DFT results

| Crystal | Space group | Case | Method | Remark | Result | observed |
|---|---|---|---|---|---|---|
| BeP₂ | C2/c, No. 15 | - | vdW-DF2 | doubtful: it includes the strain energy of another functional's geometry | E_form -0.41 eV atom⁻¹ | - |
| La8As5P | I-4 | Sb substituting for As (site 2 of 2), 10% Sb | PBEsol | - | average DOS within approximately ±0.4 eV of the Fermi level 0.812 states/eV per atom | - |
| cubic perovskite BaZrO₃ | - | Cs atom occupying a Ba lattice site (Cs_Ba), 1 in 8 | PBEsol | - | calculated widest band gap in the vicinity of the Fermi level 3.248 eV; calculated electronic gap between occupied and empty levels 0.000 eV | undoped BaZrO3 (cubic perovskite, Pm-3m): band gap = 5.3 eV |
| Cu₅Sn | Cmmm, No. 65 | (1 0 0) facet, 3.8 Å film | HSE03 | - | average DOS within approximately ±0.2 eV of the Fermi level 0.227 states/eV per atom | - |
| In4AlAs5 | I-4 | (100) surface, 19.0 Å film | N12-SX | - | calculated E_g^dir 1.506 eV | - |
| YAgS₂ | P2/m, No. 10 | Cd atom occupying an Ag lattice site (Cd_Ag), 1 in 8 | PBEsol | - | a 6.534 angstrom; b-axis lattice constant 3.975 angstrom; unit cell dimension c 6.858 angstrom; ⟨d_NN⟩ (dopant site, 5-fold coordination) 2.743 angstrom; lattice volume change on a per-atom basis -0.192 % | - |
| ordered PbS₀.₅Se₀.₅ | Fmmm, No. 69 | (1 0 0) facet, 10.6 Å film | r2SCAN+rVV10 | doubtful: it includes the strain energy of another functional's geometry | E_surf 0.67 J m-2 | - |
| TiPd₄ | I4/m, No. 87 | (0 0 1) facet, 7.7 Å film | MEAM (force field) | - | E_surf 2.27 J m-2 | - |
| AuCu3-type YbTl₃ | - | (1 1 1) facet, 5.4 Å film | MVS | doubtful | E_vac − E_F 3.66 eV | - |
| Ta2AlC MAX phase | P63/mmc | - | HSE06 | - | average DOS within approximately ±0.4 eV of the Fermi level 0.255 states/eV per atom | - |
| Ru₃IrCu₂Al₆ | P4/mmm, No. 123 | neutral missing Ir atom (v_Ir), 48-atom cell, from the pure elements | PET-MAD-S 1.6 (machine-learned potential) | - | formation energy 1.71 eV | - |
| ordered Sn₀.₆Si₀.₃Ge₀.₁ | Imm2, No. 44 | - | r2SCAN | - | average DOS within approximately ±0.4 eV of the Fermi level 0.086 states/eV per atom; modulus of rigidity (Hill average) 34.18 GPa; VRH Young's modulus 85.08 GPa; enthalpy of mixing ΔH_mix from the Imma end members Sn₃Si₂ and Sn₃Ge₂ 2.443 meV/atom; ν_H 0.245; theoretical Vickers hardness (H_v, empirical model) 5.161 GPa | - |
| Y₂ScN₃ | Immm, No. 71 | (0 1 0) facet, 7.1 Å film | PBEsol | doubtful: the gap is so narrow that the bands may be crossed or inverted | calculated E_g^dir 0.145 eV | - |
| Sr₂NbSbO₇ | Cm, No. 8 | - | r2SCAN | doubtful | direction-averaged hole mass m_h (harmonic mean) 1.627 mₑ | - |
| SrNi₂Si₂ | I4/mmm, No. 139 | - | HISS | - | average DOS within approximately ±0.2 eV of the Fermi level 0.426 states/eV per atom | - |
| Co₂Ag₂Cu | R3m, No. 160 | (112̄0) facet, 8.0 Å film | vdW-DF-C09 | - | magnetization M 0.67 μ_B/atom | - |
| RhNiAl2 | Fm-3m | (110) surface, 4.1 Å film | HSE03+SOC | - | average DOS within approximately ±0.2 eV of the Fermi level 0.500 states/eV per atom | - |
| Ti5O | C2/c | - | SG4 | - | average DOS within approximately ±0.4 eV of the Fermi level 0.883 states/eV per atom | - |
| ZnSnAsSb | I2₁2₁2₁, No. 24 | In atom occupying a Sn lattice site (In_Sn), 1 in 8 | N12 | - | calculated electronic gap between occupied and empty levels 0.000 eV | - |
| rhombohedral Ba₂BiTaO₆ | - | neutral Ta on the Bi site (Ta_Bi), 40-atom cell | r2SCAN | doubtful | max. atomic spin moment m_s 0.793 μB | - |
| Y₄SiPTe₂ | P2/m, No. 10 | neutral P on the Si site (P_Si), 32-atom cell | r2SCAN | - | average outward displacement of the defect's nearest neighbors -0.015 angstrom; largest atomic shift in the host crystal 0.021 angstrom | - |
| CuAl2-type Ta₂Ni | - | As atom occupying a Ni lattice site (As_Ni), 1 in 8 | PBEsol | - | average DOS within approximately ±0.4 eV of the Fermi level 0.859 states/eV per atom | - |
| KTlSe3 | Cmc21 | (110) surface, 6.0 Å film | r2SCAN | - | E_surf 0.19 J m-2 | - |
| MgNi3F8 | R-3m | sheet, 2 layers | vdW-DF | - | IP 7.38 eV | - |